First-principles data

clean (110) surface of tungsten, N atom (in C2H5N; bonded to 2 C, and to 2 W of the surface) of the adsorbed product of the step NMe2* → MeN=CH2* + H* (earlier: NMe2 is adsorbed alone), adsorption density 0.88 nm⁻² by r2SCAN ΔSCF on r2SCAN+rVV10 geometries (remark: not checked against measurements; the product may have lower forms) -> core-level N 1s binding-energy shift (relative to N bonded to H and 2 C in gaseous HNMe2, after adding the adsorbate-free surface's work function) -1.37 eV, initial-state part of the N 1s shift (relative to N bonded to H and 2 C in gaseous HNMe2, after adding the adsorbate-free surface's work function) 2.50 eV, final-state (screening) part of the N 1s shift (relative to N bonded to H and 2 C in gaseous HNMe2, after adding the adsorbate-free surface's work function) -3.87 eV
amorphous In-Ga-Zn oxide (In:Ga:Zn = 3:2:1), In atom (with a share of the trapped electrons; neighbours O at 2.18, 2.18, 2.18 and 2.31 Å; nearest metal In at 2.84 Å; 3.67 Å from the defect) at an O vacancy holding one H (charge -1; as H on metal; the missing O was bonded to 1 In, 1 Ga and 1 Zn; nearest metals Zn at 1.9 Å, Ga at 1.9 Å, In at 2.2 Å, Ga at 3.2 Å and In at 3.7 Å) by LAK on r2SCAN geometries (remark: such values missed their lab check, which had only other elements; a learned potential made the glass; metals trap two of the electrons, and in HSE06 such forms are almost never as stable as charge +1) -> ¹¹⁵In C_Q -268 MHz, electric field gradient asymmetry parameter 0.30